* Al3SbAs2 (P-3m1), P-3m1 order with 17% unlike pairs: TPSS density of states within about 0.4 eV of the Fermi energy 0.314 states/eV per atom
* Nb3Si2Sn2Ti (P-3m1, no. 164), P-3m1 order with 5% unlike pairs: OFR2 density of states within about 0.4 eV of the Fermi energy 0.510 states/eV per atom
* TiSn2Te6 (R-3), R-3 order with 33% unlike pairs: MS-B86bl density of states within about 0.4 eV of the Fermi energy 0.506 states/eV per atom
* Nb2MnPt9 (P4/mmm): r2SCAN density of states within about 0.4 eV of the Fermi energy 0.488 states/eV per atom, spin polarization near E_F 0.64 %, largest single-site spin moment (m_max) 4.221 Bohr magnetons
* Mo4Si3W (I4/mcm, no. 140), +2.25% shear strain between [100] and [001]: LDA density of states within about 0.4 eV of the Fermi energy 0.638 states/eV per atom, E_strained − E_unstrained 2.455 meV atom⁻¹, σ_shear 2.514 GPa
* Ti8Si2C3N (Cm), +3% shear strain between [001] and [010]: HSE06 density of states within about 0.4 eV of the Fermi energy 0.322 states/eV per atom, E_strained − E_unstrained 5.686 meV atom⁻¹, σ_shear 4.908 GPa
* NiPd2Sc (P4/mmm, no. 123), spins alternating (110) planes: PBEsol density of states within about 0.4 eV of the Fermi energy 0.934 states/eV per atom, largest single-site spin moment (m_max) 0.000 Bohr magnetons, total energy relative to the FM-initialised calculation -4.27 meV per Ni atom
* MnGeSe4 (P2/m), spins alternating (001) planes: LDA density of states within about 0.4 eV of the Fermi energy 0.451 states/eV per atom, largest single-site spin moment (m_max) 2.605 Bohr magnetons